Simulation summary

optB88-vdW//rev-vdW-DF2 gives the MoO2Br2 + B → MoO2Br + BBr reaction with all species adsorbed on Mo(321) (remark: this method puts whole depositions too far uphill) a ΔE_rxn (species adsorbed separately) of 0.40 eV.

non-spin-polarized r2SCAN+rVV10//rev-vdW-DF2 gives CHC* decomposition to C2* + H* on Al3Sc(111) (remark: the same calculation in rev-vdW-DF2 missed its lab check; these minima needn't be the lowest) a ΔE‡_fwd relative to the local minimum adjoining the TS on the reactant side of 0.794 eV and a reverse barrier height measured from the first local minimum past the saddle point of 1.033 eV.

r²SCAN predicts that an In atom (bonded to 6 O; 3.82 Å from the defect) at interstitial H (charge -1; as H on metal; nearest metals Ga at 1.8 Å, In at 1.8 Å, Zn at 2.9 Å, In at 3.0 Å and In at 3.3 Å) in amorphous phase of In-Ga-Zn-O with 3:1:2 cation stoichiometry (remark: such values missed their lab check, which had only other elements; a learned potential made the glass; usually not the lowest form at this charge) has a C_Q (e²qQ/h) of ¹¹⁵In of 182 MHz and a quadrupolar asymmetry parameter ηQ of 0.85.

r2SCAN+rVV10 gives tBuNH2 adsorbed on Si0.5Ge0.5(100)-(2×1), with one H on each dimer atom (adsorbed as the whole molecule, 0.82 per square nanometre) (remark: one random arrangement of the alloy) an adsorption-induced deformation energy of the surface of 0.01 eV, a deformation energy of the adsorbate of 0.00 eV, an interaction energy of the strained adsorbate and surface in the distortion/interaction analysis of -0.36 eV and a nonlocal dispersion contribution to the adsorption energy of -0.25 eV.

ωB97M-V//r2SCAN+rVV10 predicts that acetone adsorbed on α-cristobalite SiO2(101) with 2.4 OSiMe3 and 2.4 OH per nm² (coverage 0.61 per nm², reacted: C4H9O (with CH3 from the surface, on Si)) (remark: not checked against measurements; one of several forms of this termination; other products may be lower) has an E_ads for reactive adsorption from the gas phase (negative if exothermic) of -1.87 eV.

r2SCAN on r2SCAN+rVV10 geometries predicts that an O atom (bonded to C, and to Si of the surface; O-C 1.26 Å, O-surface Si 1.81 Å) of intact adsorbed Mo(CO)6 on bare (010) surface of NiSi (space group Pnma, b < a and b < c) (adsorbate coverage of 0.89 per nm²) (remark: the thin slab distorts; the surface is metastable, as it has a lower form; at best metastable, as a reacted form is lower; a bond of the surface opens) has a ground-state Bader charge of O of -1.38 e, a final-state Bader charge of O, including the core-hole charge of -0.86 e and an increase in the adsorbate's Bader electron population with the core hole (an overestimate of the charge transfer) of 0.74.

PBEsol ΔSCF on r2SCAN geometries gives Na substituting for In (Na_In) in c-indium sesquioxide (charge 0, on the In site with 6 O at 2.13 to 2.23 Å, atom: O with 1 O at 1.51 Å, 1 Na at 2.22 Å and 2 In at 2.29 to 2.32 Å, 2.2 Å from the defect) (remark: such values missed their lab check) an O 1s binding energy shift with respect to the pristine bulk of 1.72 eV.

B2GP-PLYP-D3(BJ)//ωB97X-D3(BJ) gives gaseous SiI(NMe2)3 (name: tris(dimethylamino)iodosilane) (remark: not checked against measurements) an IE_v of 8.18 eV and an adiabatic ionization energy of 7.50 eV.

ωB97M-V/SMD//B3LYP-D4 gives the aqueous oxidation of the Si-Ge bond of SiH2(OH)-Ge(SiH3)3 (a cluster model of SiGe) by H2O2 (3 further explicit waters, etchant at 1 mol/L, multistep oxidation) (remark: this method missed its lab check; ωB97M-V's barriers for Ge and SiGe are far above those from measured etch rates) a Δ‡G at 25 °C (greatest increase from the reactants or any preceding local minimum) of 93.6 kJ/mol, a log10 k (Eyring, per bond, k in s⁻¹, 25 °C, 1 M etchant) of -3.6 and a log10 of the bimolecular Eyring rate constant per bond (L mol⁻¹ s⁻¹, 25 °C, dilute limit) of -3.6.

r2SCAN + T-matrix and Boltzmann transport predicts that the Al interstitial (Al_i) in beta-trisilicon tetranitride (P63/m) (q = +3, n_def = 1 × 10²⁰ cm⁻³, no scattering by free carriers) (remark: this method missed its lab check on dopants that give free carriers; the defect's scattering is probably a little low; this method makes the pure crystal's conductivity far too high) has a ⟨τph-def⁻¹⟩ at 2 THz (IFC perturbation only) of 0.39 ns⁻¹, a ⟨τph-def⁻¹⟩ at 3 THz (IFC perturbation only) of 4.6 ns⁻¹, a ⟨τph-def⁻¹⟩ at 4 THz (IFC perturbation only) of 7.8 ns⁻¹, a ⟨τph-def⁻¹⟩ at 6 THz (IFC perturbation only) of 110 ns⁻¹, a ⟨τph-def⁻¹⟩ at 8 THz (IFC perturbation only) of 100 ns⁻¹ and a ⟨τph-def⁻¹⟩ at 12 THz (IFC perturbation only) of 110 ns⁻¹.

optB88-vdW//rev-vdW-DF2 predicts that Ta(NH)F4* dissociation into TaF4* + NH* on the nitrogen-terminated (10-11) surface of ε-TaN (remark: this method puts whole depositions too far uphill) has a ΔE_rxn (species adsorbed separately) of -0.46 eV.

ωB97X-D3(BJ) predicts that the CrO2(CH3)Cl···Al(CH3)2Cl product complex formed by gas-phase ligand exchange between CrO2Cl2 and Al(CH3)3 (S = 0) has a d(Cr–Cl) for the bond broken by the reaction of 3.46 Å, a Mayer bond order of the Cr–Cl bond broken in the reaction of 0.07, a d(Al–C) for the bond broken by the reaction of 4.06 Å, a Mayer bond order of the Al–C bond broken in the reaction of 0.00, a distance between the Cr and C atoms that become bonded in the reaction of 1.96 Å and a Mayer bond index of the Cr-C bond that the reaction creates of 1.07.